When dissociation of adsorbed SiH2I2 into SiH2I* and I* on the Ru/Si-terminated (110) surface of CsCl-type RuSi at a Cl precoverage of 7.2 nm⁻² (in-plane cell area 0.97 nm²) is calculated with optB88-vdW//rev-vdW-DF2 (remark: the same calculation in rev-vdW-DF2 missed its lab check on clean surfaces' barriers; the layer rearranges into a higher form than its reference, and a lower one may exist; the surface itself rearranges; only an estimate, as no saddle converged), the ETS − E(separately adsorbed products) is 0.85 eV.
We ran r2SCAN meta-GGA on the point defect F_i in cubic In2O3 (charge -1, C3 symmetry, local vibrational mode: the 2nd highest of 2, mostly of atoms other than the defect's F, 2-fold degenerate, in a phonon gap) (remark: less sure, as it changed much in a smaller cell; may lie within the host's longitudinal optical band) and found that its fraction of the mode's kinetic energy on an In atom 2.23 Å from the defect's F (3rd largest fraction among 3 such atoms) is 0.02.
We ran HSE06 on r2SCAN geometries on an In atom (bonded to 6 O; 3.04 Å from the defect) at interstitial H (charge +1; as a hydroxyl; nearest metals Ga at 2.4 Å, Ga at 2.5 Å, In at 2.6 Å, Ga at 2.7 Å and In at 3.0 Å) in a-In–Ga–Zn–O with cation ratio In:Ga:Zn = 1:2:1 (remark: such values missed their lab check, which had only other elements; a learned potential made the glass) and found that its ¹¹⁵In NQCC (C_Q) is 431 MHz.
When the reaction Co(tmeda)Cl2* → Co(tmeda)Cl* + Cl* on Co(0001) (tmeda: tetramethylethylenediamine) is calculated with rev-vdW-DF2 (remark: this method puts whole depositions too far uphill; a bond is so stretched that an adsorbate may be little more than its pieces; a pose with a barely broken bond is lower), the reaction energy E_rxn, non-interacting separate adsorbates is -0.07 eV.
We ran rev-vdW-DF2 on Al(CH3)2 adsorbed on Al-terminated RuAl(100) precovered with 1.9 tmm per nm² (1.07 nm² cell, tmm: trimethylenemethane) (remark: this method missed its lab check on clean surfaces) and found that its E_form (ref. Al(s), CH4(g), H2(g)) is 0.75 eV and its adsorption energy difference from the bare surface (positive if weaker) is -0.09 eV.
We ran rev-vdW-DF2//r2SCAN+rVV10 on the reaction NiH2* → NiH2(g) at the added Ni atom (originally bonded to 4 Cl) on NiCl2(10-14) carrying one additional NiCl2 formula unit (surface area of 1.44 nm² per cell) (remark: not checked against measurements; a state may be metastable; another spin state is close in energy; its electronic state is in doubt) and found that its energy required for desorption of the etch product is 2.23 eV.
We ran ωB97M-V/SMD//B3LYP-D4 on the GeF3-NH2 + H2O reaction (aq, Ge–N cleavage, cluster model of oxidized Ge nitride surface) (associative reaction in pure water with 3 more waters included explicitly) (remark: this method missed its lab check) and found that its electronic complexation energy (reactant complex minus separated reactants) is -17.8 kJ mol⁻¹, its electronic energy change from the separated reactants to the first intermediate (adduct) is -67.2 kJ mol⁻¹, its electronic energy of TS2 (H transfer) relative to the separated reactants is -59.5 kJ mol⁻¹, its electronic energy of the adduct intermediate IM2 with respect to the separated reactants is -80.5 kJ mol⁻¹, its ΔE‡ of TS3 for 2 H transfers, measured from the separated reactants is -71.3 kJ mol⁻¹ and its electronic energy change from the isolated reactants to intermediate 3 (adduct) is -111.4 kJ mol⁻¹.
When aqueous [Ce(C6H5O3)(H2O)6]²⁺ (dodecahedral, doublet, ligand bound by 1 carbonyl O and 1 phenolic O; ligand, in any protonation state: maltolate) is calculated with ωB97M-V/SMD//B3LYP-D4 with no outer waters, the bond order (Wiberg) between Ce and the ligand phenolic O is 0.58, the bond order (Wiberg) between Ce and the ligand carbonyl O is 0.40, the lowest Ce–H2O bond order (Wiberg) is 0.26 and the highest Wiberg bond index (WBI) between Ce and a coordinated water molecule is 0.30.
When Ni dissolved in IrSi [Pnma] (rich limits from the elemental reference phases or the onset of spontaneous vacancy formation, neglecting secondary compound phases) is calculated with PBEsol on r2SCAN geometries (remark: the same calculation in r2SCAN missed its lab check; this route is in doubt), the activation energy for Ir-vacancy-mediated diffusion at equilibrium under Ir-rich conditions, referenced to the most stable site is 4.83 eV, the equilibrium activation energy Q for diffusion via Si vacancies in the Ir-rich limit, measured from its lowest-energy site is 3.88 eV, the equilibrium activation energy Q for diffusion via Ir vacancies in the Si-rich limit, measured from its lowest-energy site is 3.38 eV and the activation energy for Si-vacancy-mediated diffusion at equilibrium under Si-rich conditions, referenced to the most stable site is 8.25 eV.
When the breaking of the silicon–germanium bond of Si(GeH3)2(OH)-GeH3, a cluster mimicking SiGe, by the F⁻ anion with the NH4⁺ cation in water (associative mechanism, 3 additional explicit waters, preformed etchant complex at 1 mol/L) is calculated with ωB97M-V/SMD//B3LYP-D4 (remark: this method missed its lab check), the electronic complexation energy (reactant complex minus separated reactants) is -47.7 kJ mol⁻¹, the electronic energy change from the separated reactants to the first intermediate (adduct) is -37.0 kJ mol⁻¹, the electronic energy change from the isolated reactants to transition state 2 (Si-Ge bond dissociation) is -22.6 kJ mol⁻¹, the electronic energy of the bond-cleaved second intermediate (new substituent at the center) measured from the reactants at infinite separation is -26.1 kJ mol⁻¹, the electronic energy change from the separated reactants to transition state 3 (hydrogen transfer) is -5.7 kJ mol⁻¹ and the ΔE_elec of the product complex vs. separated reactants is -101.4 kJ mol⁻¹.
When La_Zr-Ta_Hf in ordered Hf0.5Zr0.5O2 [Pc] (defect with net charge 0 in the polar orthorhombic polymorph, (001) planes occupied alternately by hafnium and zirconium) is calculated with r2SCAN meta-GGA (remark: such values missed their lab check), the initial-state O 1s BE shift vs. pristine bulk (one atom, 0.9 Å from defect center) is 0.10 eV, the initial-state O 1s BE shift vs. pristine bulk (one atom, 2.1 Å from defect center) is 0.57 eV, the initial-state O 1s BE shift vs. pristine bulk (one atom, 2.2 Å from defect center) is -0.23 eV, the initial-state O 1s BE shift vs. pristine bulk (one atom, 2.6 Å from defect center) is 0.20 eV, the initial-state O 1s BE shift vs. pristine bulk (one atom, 2.7 Å from defect center) is 0.27 eV and the initial-state O 1s BE shift vs. pristine bulk (one atom, 2.9 Å from defect center) is -0.15 eV.
When O_S-H_i in 2H-MoS2 (2H polytype, at the measured lattice, charge 0, Cs symmetry, atom: the defect's O, with 1 H and 3 Mo as neighbours) is calculated with r2SCAN meta-GGA, the ωE (stiffest axis, all other atoms clamped) is 953 cm-1, the Einstein wavenumber along the intermediate principal axis (all other atoms fixed) is 458 cm-1 and the Einstein-oscillator wavenumber ν̃_E for one atom vibrating along its axis of smallest force constant in an otherwise rigid lattice is 382 cm-1.